Computed values

Compound, Symmetry, System, Method, Remark, Formation enthalpy [eV]
trigonal Al3 Ir1 Ni1 Rh1 Zr3, P3, "neutral antisite Al on the Zr sublattice, 27-atom cell, μi = μi(pure element)", PET-OMat-S (machine-learned potential), -, 0.86
trigonal Al1 N6 Sc4 Y1, P3m1, "neutral Y vacancy, 48-atom cell, μi = μi(pure element)", GGA-PBEsol, doubtful, 8.11
monoclinic Au3 In2 Sb1, C2/m, "neutral H interstitial defect, 36-atom cell, μi = μi(pure element)", PET-OMAD-S (machine-learned potential), -, 0.72
Hf3TaSe8, P-3m1, "neutral Hf vacancy (site 2 of 2), 36-atom cell, from the pure elements", r²SCAN+D3(BJ), -, 8.15
rhombohedral Ca2 Ga2 Sr1 Zn2, R3̄m, "neutral Zn vacancy, 28-atom cell, μi = μi(pure element)", HSE, doubtful: it includes the strain energy of another functional's geometry, 1.22
tetragonal Mn1 Pt2 Zr1, P4/mmm, "neutral Pt vacancy, 32-atom cell, μi = μi(pure element)", MACE-MPA-0 (machine-learned potential), -, 2.70
tetragonal In1 Mg1 Rh2, P4/mmm, "neutral In vacancy, 32-atom cell, μi = μi(pure element)", LDA+SOC, doubtful: it includes the strain energy of another functional's geometry, 4.57
cubic Cd1 F6 Zr1, Fm3̄m, "neutral antisite Cd on the Zr sublattice, 32-atom cell, μi = μi(pure element)", r²SCAN+D3(BJ), -, 14.15
orthorhombic Cu1 S3 Sc1 Sn1, Cmc2₁, "neutral S vacancy (next to 1 Cu, 2 Sc and 1 Sn), 36-atom cell, μi = μi(pure element)", r²SCAN+D3(BJ)-ATM+SOC, doubtful: it includes the strain energy of another functional's geometry, 3.42
tetragonal Mg2 Sr3, P4/mmm, "neutral Sr vacancy (site 4 of 4), Mg-rich environment, 40 atoms per supercell", MS1, doubtful: it includes the strain energy of another functional's geometry, 1.29
monoclinic In1 Ir1 O4, P2/c, "neutral antisite In on the Ir sublattice, 24-atom cell, μi = μi(pure element)", rev-vdW-DF2, doubtful: it includes the strain energy of another functional's geometry, -1.10
monoclinic Mg1 Se2 Zn1, Cm, "neutral Mg vacancy (site 2 of 4), 32-atom cell, μi = μi(pure element)", GGA-PBEsol, doubtful, 4.85
tetragonal Ce1 Ga6 Ni1, P4/mmm, "neutral Ce vacancy, 32-atom cell, μi = μi(pure element)", GGA-PBEsol, -, 3.24
cubic Cu4 Pd1 Sb1, F4̄3m, "neutral antisite Sb on the Pd sublattice, 24-atom cell, μi = μi(pure element)", r²SCAN+SOC, -, 0.84
monoclinic Cd2 Pb1 Se3, C2/c, "neutral Se vacancy (site 2 of 2), 36-atom cell, μi = μi(pure element)", HSE, doubtful: it includes the strain energy of another functional's geometry, 2.66
orthorhombic Al1 Cu1 Pt2, Pmmm, "neutral Al vacancy, 32-atom cell, μi = μi(pure element)", HSE, doubtful: it includes the strain energy of another functional's geometry, 3.59
monoclinic As1 Ga7 In1 N7, Pm, "neutral N vacancy (site 6 of 7), 32-atom cell, μi = μi(pure element)", r²SCAN, doubtful: a reported test of magnetic order or of stability may not show what is said of it, 0.08
monoclinic Ag8 Sn1 Sr3, Cm, "neutral Ar interstitial defect, 36-atom cell, μi = μi(pure element)", r²SCAN, -, 3.16
tetragonal Al1 Au2, I4₁/amd, "neutral antisite Au on the Al sublattice, Au-rich environment, 30 atoms per supercell", GGA-PBEsol, -, 0.19
MgMn2Cl6, C2/m, "neutral Cl vacancy (next to 1 Mg and 2 Mn), 36-atom cell, from the pure elements", rVV10, not the ground state, 3.81
trigonal Ge1 Hf1 Mo1, P31m, "neutral Ge vacancy (next to 3 Hf and 6 Mo), 27-atom cell, μi = μi(pure element)", HSE, doubtful: it includes the strain energy of another functional's geometry, 3.13
orthorhombic Cd1 Cs1 La1 Te3, Cmcm, "neutral La vacancy, 36-atom cell, μi = μi(pure element)", WC, doubtful: it includes the strain energy of another functional's geometry, 6.57
triclinic Hf4 N1 O1, P1̄, "neutral B interstitial defect, 36-atom cell, μi = μi(pure element)", LDA, doubtful: it includes the strain energy of another functional's geometry, -0.78
trigonal Al2 C1 N1 Ta4, P3̄m1, "neutral N vacancy, 32-atom cell, μi = μi(pure element)", MACE-MPA-0 (machine-learned potential), -, 2.15